Crystal  Symmetry  System  Functional  Remark  Result
perovskite BaTiO$_3$ with 2 Ba replaced by Na and 2 Ti by Ta in a supercell of 8 formula units  -  one special quasirandom structure, stress-free  LDA  not checked against measurements  energy measured from the phase-separated perovskites 0.75 BaTiO$_3$ + 0.25 NaTaO$_3$ 87.6 meV per formula unit
ordered In$_{0.25}$Al$_{0.75}$P  P$\bar{4}$3m, no. 215  Ti$_\text{In}$, ordered phase of the alloy  HSE06  this method missed its lab check  highest stable charge state 1 e; lower limit of the stable charge states -1 e
gaseous LaCl3(NHMe2)  -  name: trichloro(dimethylamine)lanthanum  G0W0@ωB97X-D3(BJ)//ωB97X-D3(BJ)  not checked against measurements  ionization energy of occupied level 7, counted from the highest, degenerate levels grouped 14.7 eV; ionization energy of occupied level 8, counted from the highest, degenerate levels grouped 15.4 eV; ionization energy of occupied level 9, counted from the highest, degenerate levels grouped 16.7 eV; ionization energy of occupied level 10, counted from the highest, degenerate levels grouped 17.1 eV; ionization energy of occupied level 11, counted from the highest, degenerate levels grouped 18.4 eV; ionization energy of occupied level 12, counted from the highest, degenerate levels grouped 22.5 eV
pristine Si(100) in the p(2×2) asymmetric-dimer structure  -  band of the bend of CH bonded to two C and Hf (mixed with the C-C stretch of CH bonded to two C and Hf; the 4th highest in wavenumber of 6 such; 2 modes per cell) at the reacting site after the step HfCp(NMe2)3 → Hf(C5H5)(NMe2)2* + NMe2*, simulation cell of 1.2 nm²  PBEsol  not checked against measurements; the product may have lower forms; rough, from few k-points  integrated IR absorption intensity per cell, summed over both in-plane polarisations 29 km/mol
platinum silicide (PtSi)  Pnma, no. 62  structure type MnP, lattice parameters b < a < c, [001] tensile test under uniaxial stress conditions  r2SCAN  in r2SCAN the structure is unstable, or nearly so, even before it's strained  transverse strain along [100] at 1% tensile strain -0.2 %; transverse strain along [100] at 2.5% tensile strain -0.6 %; transverse strain along [100] at 5% tensile strain -1.1 %; transverse strain along [100] at 7.5% tensile strain -1.7 %; transverse strain along [100] at 10% tensile strain -2.3 %; transverse strain along [100] at 11.2% tensile strain -2.7 %
cyclo[CH(SiH$_2$)CHCHCHCH]* → cyclo[CH(SiH)CHCHCHCH]* + H* on the Si-terminated HfSi(210) surface (b < c < a setting)  -  -  optB88-vdW//rev-vdW-DF2  not checked against measurements  Δ$_r$E for separately adsorbed species -0.04 eV
H_int in a-InGaSnZnO, In:Ga:Sn:Zn = 2:1:1:2  -  simulation cell of 145 atoms, sample ID 3, Fermi level at the conduction band bottom, energies vs. ½H$_2$  r2SCAN  a learned potential made the glass; the activation energy is too high, to judge by measurements on In-Ga-Zn oxides  E$_f$ + E$_m$ (lowest formation energy, long-range migration barrier), q = +1 -0.09 eV
additional C atom in a-Ta$_{50}$C$_{25}$N$_{25}$  -  in one cell, at the highest saddle of the easiest endless path, with nearby atoms C 1.48, Ta 2.05, Ta 2.08, Ta 2.15 Å away  r2SCAN  a learned potential made the glass  C net atomic charge (Bader partitioning) -1.12 e; est. partial vol. of C 9.2 Å3; largest single-atom displacement in the host matrix (species: C) 1.37 Å
amorphous Si3N4 with 4.3 NH2 and 4.3 NH per nm²  -  band of the C-H stretch of CH3 bonded to N (the 3rd highest in wavenumber of 3 such; one mode per cell) at the reacting site after the step N-H* + Hf(NMe2)4 → N-Hf(NMe2)3* + HNMe2, 1.2 nm² cell  PBEsol  one small patch, and a learned potential made the glass; the product may have lower forms  mean length of the bonds involved in the stretch 1.113 Å
bare wz-ZnO(10$\bar{1}$0)  -  ligand transfer O* + WOF4 → O-WOF3* + F*, which hands F to a top Zn atom (originally bonded to 3 O), cell area 1.34 nm²  transition-state theory on r2SCAN+rVV10  not checked against measurements; a higher saddle may lie on the way  base-10 logarithm of the forward rate constant in s⁻¹ at 150 °C, with the adsorbed state as the initial state 5.3; base-10 logarithm of the forward rate constant in s⁻¹ at 250 °C, with the adsorbed state as the initial state 6.7; base-10 logarithm of the forward rate constant in s⁻¹ at 350 °C, with the adsorbed state as the initial state 7.7
near-interface H interstitial in Si$_2$N$_2$O/Si(001)  -  0.1 Å into amorphous Si$_2$N$_2$O from interface 2, bonded to 1 N at charge +1 and to 1 Si at charge -1, E$_F$ at the Si VBM, H$_2$ molecule reference  r2SCAN  one site in one model; not checked against measurements  defect formation energy E$_f$ for q = 0 1.11 eV
electron-induced heterolytic cleavage TaCl$_2$Br$_3$ → TaCl$_2$Br$_2$⁺ + Br⁻ in the gas phase  -  -  CCSD(T)//ωB97X-D3(BJ)  not checked against measurements  E$_{th}$ (thermochemical, 0 K) 6.59 eV
clean In-adatom InN(0001)-(2×2) surface  -  neutral Sn atom on In's site, surface supercell of 1.30 nm²  RPBE//r2SCAN+rVV10  r2SCAN+rVV10 missed its lab check; its electronic state is in doubt; the polar slab has an unscreened field  segregation energy from the fifth atomic layer to a threefold site in the top atomic layer (negative if favorable) 0.15 eV
amorphous-phase La$_2$O$_3$  -  reaction La-O + H2 → La-H + H-O of one molecule with one La-O bond, lowest located in a site search for this bond type  r2SCAN on r2SCAN+rVV10 geometries  barely checked against measurements; a learned potential made the glass; probably about 0.2 eV too low, to judge by coupled cluster on molecules; the search is unsure in glasses with a metal; not counting bonds whose product is barely a minimum; the attacked bond doesn't fully break  TS energy (relative to the isolated molecule and bare glass) 0.23 eV
beta-gallium oxide  -  Hf$_\text{Ga}$–Va$_\text{Ga}$, 4-fold O-coordinated Ga site (mean distance 1.84 Å) and 4-fold O-coordinated Ga site (mean distance 1.84 Å), total magnetic moment 1 μB for q = -1 and 0 μB for q = -2, metastable configuration for q = -1  HSE06  it has rearranged away from the named sites; one charge is never the lowest (negative U); the carrier changes its orbital on the way; the host also self-traps holes; such barriers missed their lab check, and real ones can be far lower  activation barrier for capture of a hole at charge -2, Marcus model 0.01 eV
substitutional germanium on the silicon site in the vicinity of the polar-face 4H-SiC/SiO$_2$ interface  -  1.1 Å into the amorphous SiO2 from interface 2, the C face, (000-1), of 4H-SiC against SiO2, at a site bonded to 1 C + 3 O  HISS  one site in one model; shallow levels aren't counted  thermodynamically stable charge state over the entire 4H-SiC band gap 0.00 e
HfO$_2$ (polar orthorhombic Pca2₁) doped with Sc on 12.5% of the cation sublattice and charge-balanced by vacancies on 3.12% of O sites  -  (111)-oriented film at 0% epitaxial strain, biaxial, one Hf$_{28}$Sc$_4$O$_{62}$ special quasirandom structure, uniform switching in which polar layers become spacers and vice versa  r2SCAN+rVV10  -  mean displacement of the anion sublattice relative to the cation sublattice 0.492 Å; effective charge of an anion over its travel -1.95 e
amorphous multicomponent oxide with In, Ga and Zn cations in a mole ratio of 1:3:2  -  Zn atom (bonded to 4 O; 2.36 Å from the defect) at interstitial H (charge +1; as a hydroxyl; nearest metals Ga at 2.3 Å, Zn at 2.4 Å, Zn at 2.4 Å, Ga at 2.7 Å and Zn at 2.7 Å)  HSE06 on r2SCAN geometries  such values missed their lab check; a learned potential made the glass  C_Q (e²qQ/h) of ⁶⁷Zn 21.3 MHz
rutile TiO2 with 1 La for Ti and 1 P for Ti in 16 formula units  -  lowest arrangement found, stress-free, space group P1, the ideal rutile cell's axes a ≤ b, single domain at 0 K and fixed strain  r2SCAN+rVV10 with PBEsol's Born charges and ε∞  this method missed its lab check; the rutile cell is partly reconstructed; the rutile cell can't hold a distortion that may lower it; the cell is polar, so this may be a frozen ferroelectric's response; undoped rutile TiO2 comes out much too soft  differential permittivity along c averaged over fields from −1 to +1 MV/cm 107; field-induced polarization at 1 MV/cm along c (stiffer field polarity) 7.54 μC cm⁻²; capacitive energy density on charging to 1 MV/cm along +c or −c, whichever is dielectrically stiffer 3.61 J/cm³; ΔP$_c$ at 1 MV/cm (E ∥ c, softer sense) 11.28 μC cm⁻²; energy storage density at 1 MV/cm in the softer direction along the c axis 6.20 J/cm³
reaction Co(iPr-amd)2* → Co(CH3CH(CH3)NC(CH2)NCH(CH3)CH3)(iPr-amd)* + H* on Si-terminated CoSi2(111) precovered with 6.1 Co per nm²  -  1.49 nm² cell, iPr-amd: N,N'-diisopropylacetamidinate  rev-vdW-DF2  this method missed its lab check on clean surfaces' barriers; the program warned about an electronic state  forward barrier E$_a$,fwd, referenced to the adsorbed reactant 0.85 eV; transition-state energy referenced to the vapour-phase reactant -3.03 eV
bare, unpassivated (0001) surface of the α polymorph of Al$_2$O$_3$  -  F atom (in F4W; bonded to W; one of 2 alike) of the adsorbed product of the step WF5* → WF4* + F* (earlier: WF6 dissociates at its bond to F), coverage = 0.73/nm2  PBEsol ΔSCF on r2SCAN+rVV10 geometries  not checked against measurements; the product may have lower forms; less sure, as electrons probably drifted into a level that the hole pulls down  F 1s binding energy shift relative to F bonded to W in gas-phase WF$_6$ -2.98 eV
ordered Mg$_{0.5}$Zn$_{0.5}$O  Pmc2$_1$, no. 26  Sb$_\text{Mg}$, ordered phase of the alloy  G₀W₀@r2SCAN + r2SCAN relaxation energies  an unsure finite-size correction; the host's gap may be too narrow; not converged with the cell's size; not checked against measurements  transition level ε(+3/+1) measured from the VBM 2.09 eV
CH3NC(CH3)NCH2 adsorbed on Al-terminated NiAl(100)  -  -  detailed balance with unit sticking on r2SCAN+rVV10//rev-vdW-DF2  the same calculation in rev-vdW-DF2 missed its lab check on binding energies  log10(k$_d$/s⁻¹) for desorption at 200 °C -28.1; log10(k$_d$/s⁻¹) for desorption at 300 °C -19.8; log10(k$_d$/s⁻¹) for desorption at 400 °C -14.0
hydrolysis of the Si–N bond in the silicon nitride cluster model SiF$_3$-NHSiH$_3$ by water in aqueous solution  -  4 additional explicit water molecules, pure water, associative mechanism  ωB97M-V/SMD//B3LYP-D4  this method missed its lab check  electronic energy change on forming the reactant complex from the isolated reactants -30.3 kJ mol⁻¹; electronic energy of the first intermediate (adduct) relative to the separated reactants -55.9 kJ mol⁻¹; electronic energy change from the isolated reactants to transition state 2 (hydrogen transfer) -51.8 kJ mol⁻¹; electronic energy ΔE of intermediate 2 (adduct) referenced to the free reactants -62.4 kJ mol⁻¹; electronic energy of the third saddle point (H transfer) relative to the separated-reactant limit -46.1 kJ mol⁻¹; electronic energy of INT3 (adduct) relative to the separated reactants -79.9 kJ mol⁻¹